With MVS, we obtain for NiMo (Pmma, No. 51) (remark: doubtful) a mean Fermi velocity of 3.337 10⁵ m/s. With GFN1-xTB (tight binding), we obtain for Ti3S3Se2Te (P3m1) (remark: doubtful: it relaxed to a cell whose proportions differ from the given one's by over 8%; without LO-TO splitting) a highest zone-center phonon frequency of 360 cm⁻¹. With PET-MAD-S 1.6 (machine-learned potential), we obtain for Ni2LaCaSi4 (Amm2, No. 38) (external pressure of 2 GPa) a volume of 17 Å³ per atom. Calculations on Mg2Ca2Sr2AsP3 (Cm, No. 8) with DFT-PBEsol yield a mean electron effective mass of 0.33 electron masses. With MACE-MPA-0 (machine-learned potential), we obtain for Ge2Si3C2 (R3m, No. 160) a formation energy of 0.3 eV per atom. Calculations on MoV2Si2 (P4/mbm, No. 127) with HISS yield a density of states within about 0.2 eV of the Fermi level of 0.373 states/eV per atom. Calculations on As3O4I (P4/mmm, No. 123) with MACE-MPA-0 (machine-learned potential) yield a volume of 15 Å³ per atom. Calculations on Pt4HfSe9Te (P3m1, No. 156) (+0.8% equibiaxial strain in (0001)) with GFN1-xTB (tight binding) (remark: doubtful: it relaxed to a cell whose proportions differ from the given one's by over 8%) yield a density of states within about 0.4 eV of the Fermi level of 0.614 states/eV per atom, an energy relative to the unstrained cell of 0.629 meV/atom and a mean in-plane stress, positive in tension of 0.703 GPa. Calculations on Cd5SSe3Te (R3m, No. 160) with DFT-PBEsol yield a density of states within about 0.2 eV of the Fermi level of 0.176 states/eV per atom. Calculations on MoGeSi (Cmmm, No. 65) with DFT (r2SCAN) yield a formation energy of -0.3 eV per atom. With DFT-PBEsol, we obtain for IGZO (R3m, No. 160) (remark: without LO-TO splitting) a highest zone-center phonon frequency of 626 cm⁻¹. Calculations on Cd4SeTe3 (P-4m2, No. 115) with hybrid DFT (HSE06) yield a theoretical band gap of 1.4 eV. Calculations on Al3InSc2N6 (P-3m1, No. 164) (+1.6% equibiaxial strain in (0001)) with hybrid DFT (HSE06) yield a theoretical band gap of 2.4 eV. Calculations on stannite SnCdCu2Te4 (uniaxial [001] strain of -1.6%) with DFT (r2SCAN) yield a volume of 30 Å³ per atom. Calculations on ScAgZn2 (F-43m) with PBEsol+SOC yield a formation energy of -0.3 eV per atom. With DFT (r2SCAN), we obtain for NiCoLa2O6 (R-3, No. 148) ([11-20], [1-100] shear strain component = +3.6%) a largest spin moment on one atom of 1.470 μB, an energy relative to the unstrained cell of 3.309 meV/atom and a shear stress of 2.633 GPa. With r2SCAN+D3(BJ), we obtain for Cu2ThBr6 (P-31m) a theoretical band gap of 2.4 eV. Calculations on Al2Li2SSe3 (C2, No. 5) with rVV10+U yield a shear modulus (Hill average) of 19.47 GPa, a Young's modulus (Hill average) of 50.52 GPa, a Poisson's ratio (Hill average) of 0.297, a longitudinal speed of sound in a polycrystal of 4.671 km/s and a transverse speed of sound in a polycrystal of 2.509 km/s. With DFT-PBEsol, we obtain for CdCuAgGeSeS3 (P1, No. 1) a volume of 22 Å³ per atom. With DFT (r2SCAN), we obtain for TiTa4 (R-3m) (-3.6% biaxial strain in the (0001) plane, other dimensions held) a density of states within about 0.2 eV of the Fermi level of 1.410 states/eV per atom, an energy relative to the unstrained cell of 65.10 meV/atom and a mean in-plane stress, positive in tension of -17.57 GPa. Calculations on SnNi5 (Cmmm, No. 65) with DFT (r2SCAN) yield a volume of 12 Å³ per atom. With DFT (r2SCAN), we obtain for Zn4BeSe5 (I-4m2, No. 119) a volume of 22 Å³ per atom. Calculations on Ti3C2Ga MAX phase with mBEEF (remark: doubtful: it includes the strain energy of another functional's geometry) yield a formation energy of -0.9 eV per atom. Calculations on MgZn2As2 (P-3m1) with evGW0@r2SCAN yield a theoretical band gap of 0.7 eV.